{"formula": "α-cristobalite SiO₂(101) surface with 4.9 single silanol groups per nm²", "case": "N atom (in C7H19HfN2O; bonded to 2 C and Hf; one of 2 alike) of the adsorbed product of the step O-Hf(NEtMe)3* + MeOH → O-Hf(NEtMe)2(OMe)* + HNEtMe (earlier: Hf(NEtMe)4 binds at O-H and loses NEtMe as HNEtMe), at a coverage of 0.61/nm²", "xc": "r2SCAN+rVV10", "remark": "the product may have lower forms", "smallest bond length d(N–C) [Å]": 1.45, "maximum bond distance r_max(N–C) [Å]": 1.46, "bonded N–Hf distance [Å]": 2.02, "perpendicular height above the outermost heavy atom of the adsorbate-free substrate [Å]": 2.6}
{"formula": "amorphous HfO₂ with 6.7 OH groups/nm²", "case": "N atom (in C8H25HfN4; bonded to 2 C and Hf, and to Hf of the surface) of reacted Hf(NMe2)4 (turned into C8H25HfN4 (with H from the slab, on Hf and O)), at a coverage of 0.84/nm²", "xc": "r2SCAN+rVV10", "remark": "one small patch, and a learned potential made the glass; other products may be lower", "smallest bond length d(N–C) [Å]": 1.47, "maximum bond distance r_max(N–C) [Å]": 1.48, "bonded N–Hf distance [Å]": 2.22, "adsorbate–substrate bond distance d(N–Hf) [Å]": 2.42, "perpendicular height above the outermost heavy atom of the adsorbate-free substrate [Å]": -0.8}
{"formula": "clean (110)-oriented GaAs surface", "case": "N atom (in C2H6N; bonded to 2 C, and to Ga of the surface) of the adsorbed product of the step SiMe3(NMe2) → SiMe3* + NMe2*, at a coverage of 0.74/nm²", "xc": "r2SCAN+rVV10", "remark": "the product may have lower forms", "smallest bond length d(N–C) [Å]": 1.44, "maximum bond distance r_max(N–C) [Å]": 1.45, "adsorbate–substrate bond distance d(N–Ga) [Å]": 1.87, "perpendicular height above the outermost heavy atom of the adsorbate-free substrate [Å]": 1.6}
{"formula": "hydroxylated (-111) surface of monoclinic ZrO₂ with 4.5 bridging OH groups per nm²", "case": "N atom (in C4H13N2OZr; bonded to 2 C and Zr, and to Zr of the surface) of the adsorbed product of the step O-Zr(NMe2)3* + H2O → O-Zr(NMe2)2(OH)* + HNMe2 (earlier: Zr(NMe2)4 binds at O-H and loses NMe2 as HNMe2), at a coverage of 0.75/nm²", "xc": "r2SCAN+rVV10", "remark": "the product may have lower forms", "smallest bond length d(N–C) [Å]": 1.46, "maximum bond distance r_max(N–C) [Å]": 1.47, "bonded N–Zr distance [Å]": 2.19, "adsorbate–substrate bond distance d(N–Zr) [Å]": 2.43, "perpendicular height above the outermost heavy atom of the adsorbate-free substrate [Å]": 0.9}
{"formula": "clean wz-ZnO(10-10) surface", "case": "N atom (in C2H6N; bonded to 2 C, and to Zn of the surface) of the adsorbed product of the step Hf(NMe2)4 → Hf(NMe2)3* + NMe2*, at a coverage of 0.75/nm²", "xc": "r2SCAN+rVV10", "remark": "the product may have lower forms", "smallest bond length d(N–C) [Å]": 1.42, "maximum bond distance r_max(N–C) [Å]": 1.45, "adsorbate–substrate bond distance d(N–Zn) [Å]": 1.91, "perpendicular height above the outermost heavy atom of the adsorbate-free substrate [Å]": 2.0}
{"formula": "clean surface of InGaZnO₄ in the amorphous phase", "case": "N atom (bonded to 2 C and Hf, and to Zn of the surface) of intact adsorbed Hf(NMe2)4, at a coverage of 0.86/nm²", "xc": "r2SCAN+rVV10", "remark": "one small patch, and a learned potential made the glass; partly dissociated, with a bond stretched by over 18%", "smallest bond length d(N–C) [Å]": 1.47, "maximum bond distance r_max(N–C) [Å]": 1.49, "bonded N–Hf distance [Å]": 2.27, "adsorbate–substrate bond distance d(N–Zn) [Å]": 2.05, "perpendicular height above the outermost heavy atom of the adsorbate-free substrate [Å]": 0.5}
{"formula": "bare Ru(0001) surface", "case": "N atom (in C6H14NSi; bonded to 2 C and Si) of reacted SiH3(NiPr2) (split into C6H14NSi (on Ru) and 3 × H (on Ru)), at a coverage of 0.99/nm²", "xc": "r2SCAN+rVV10", "remark": "other products may be lower", "smallest bond length d(N–C) [Å]": 1.47, "maximum bond distance r_max(N–C) [Å]": 1.48, "bonded N–Si distance [Å]": 1.69, "perpendicular height above the outermost heavy atom of the adsorbate-free substrate [Å]": 3.4}